| compound | space group | method | bulk modulus B [GPa] |
|---|---|---|---|
| Ca3 Cd1 O4 | P-3m1 | r2SCAN+rVV10 | 128 |
| Ba2 C1 F12 Li1 O3 Rb1 Th4 | Cmmm | r2SCAN+rVV10 | 97 |
| Re1 Tc3 | P6<sub>3</sub>/mmc | r2SCAN meta-GGA | 336 |
| Ba3 Br1 Ca4 Cl1 H12 | P-6 | r2SCAN meta-GGA | 39 |
| Mn1 Ni5 O6 | P3<sub>1</sub>12 | r2SCAN+U | 202 |
| Ba2 Pd6 Si1 | R-3m | r2SCAN meta-GGA | 95 |
| Mo2 O9 Ra3 | R-3c | r2SCAN+U | 72 |
| C12 Hf6 K1 O6 Rb1 Ti9 | P-6c2 | r2SCAN meta-GGA | 161 |
| Cu31 La1 O48 | R3 | r2SCAN+U | 193 |
| Al10 Mg1 O20 Zn4 | R3m | r2SCAN meta-GGA | 205 |
| platinum monosulfide | P4<sub>2</sub>/mmc | r2SCAN+rVV10 | 150 |
| Sc2Ga5RhO12 | P-1 | r2SCAN meta-GGA | 170 |